Simulation summary

diamond cubic silicon, O-Al pair (Oᵢ–Al_Si), charge 0, spin 1/2, about Cs symmetry, nucleus: Si with 3 Si at 2.31 to 2.34 Å and 1 Al at 2.55 Å, with the most spin by HSE06 hybrid DFT (remark: this charge is never the stable one; probably depends on the cell's size; sensitive to the k-mesh) → site spin magnetisation (Voronoi-cell integration) 0.290 electrons, net s-electron spin within the atom's projector augmented-wave sphere 0.007 electrons, p-projected spin magnetization within the atom's PAW sphere 0.120 electrons, atomic d spin population ρ_d (PAW sphere) 0.004 electrons